Simulation summary

According to r²SCAN, Ca4Bi2O (space group I4/mmm) (remark: doubtful: it includes the strain energy of another functional's geometry) has an E_form of -1.73 eV atom⁻¹.
According to r²SCAN, zincite (zinc oxide) has an E_form of -1.63 eV atom⁻¹. Experimentally, it has a formation enthalpy of -348.3 kJ/mol, or -1.805 eV/atom (zincite, 298 K).
According to LDA, TiCoGe (space group #189) has an E_form of -0.69 eV atom⁻¹.
According to MACE-MPA-0+D3(BJ) (machine-learned potential), a 2D sheet of MgH₄ZnO₄ (space group #10) (1L) has an E_form of -1.59 eV atom⁻¹.
According to r²SCAN, PtNiSiGe (space group #4) has an E_form of -0.46 eV atom⁻¹.
At the PBE level, BaPbTi₂O₆ (space group #107) (remark: doubtful: it relaxed to a cell whose proportions differ from the given one's by over 8%) shows an E_form of -2.71 eV atom⁻¹.
According to PBEsol, Cs₅AgSe₃ (space group #189) (remark: doubtful: it includes the strain energy of another functional's geometry) has an E_form of -0.86 eV atom⁻¹.
According to LDA, InGaAlAs₃ (space group #156) (remark: doubtful: it includes the strain energy of another functional's geometry) has an E_form of -0.30 eV atom⁻¹.
At the PBEsol level, In₂Ga₆As₅N₃ (space group #6) shows an E_form of -0.13 eV atom⁻¹.
According to PBE, PtZnGa8 (space group C222) has an E_form of -0.14 eV atom⁻¹.
According to PET-OMat-S (machine-learned potential), rock-salt LiBr (space group Fm-3m) has an E_form of -1.66 eV atom⁻¹. Experimentally, it has a formation enthalpy of -83.9 kcal/mol, or -1.82 eV/atom (NaCl type, 298 K).
According to SevenNet-0 (machine-learned potential), W₂Si₃Ge (space group #38) has an E_form of -0.30 eV atom⁻¹.